| formula | space group | system | method | remark | ΔHf [eV/atom] | observed |
|---|---|---|---|---|---|---|
| CsGeBiBr6 | No. 149 | - | AM05 | doubtful: it includes the strain energy of another functional's geometry | -1.01 | - |
| Lu3AlTe6 | No. 148 | - | LAK | doubtful: it includes the strain energy of another functional's geometry | -1.08 | - |
| ordered MgMnS1.5Se0.5 | No. 12 | - | SevenNet-0 (machine-learned potential) | - | -0.91 | - |
| tetragonal BaWO4 | - | initial structure: C2/c | PBEsol | doubtful: a label or description may not fit the structure that was computed | -2.70 | formation enthalpy -402 kcal/mol (298 K) |
| Cs2LiCrH6 | No. 164 | ferromagnetic | r2SCAN | - | -0.35 | - |
| Ta4VW | Pmma | - | HSE06 | doubtful: it includes the strain energy of another functional's geometry | -0.03 | - |
| CoPt2Cu5 | No. 139 | - | MACE-MPA-0 (machine-learned potential) | - | 0.01 | - |
| ordered ZrS0.5Te1.5 | No. 164 | - | rev-vdW-DF2 | - | -1.08 | - |
| CoCu3 | No. 129 | - | SevenNet-0 (machine-learned potential) | - | 0.05 | - |
| CoReO4 | Cmmm | - | LAK | doubtful: it includes the strain energy of another functional's geometry | -1.59 | - |
| TiNiSi2 | No. 63 | - | r2SCAN+rVV10 | - | -0.58 | - |
| CaMg2CdTe3Se | No. 1 | - | r2SCAN | - | -1.12 | - |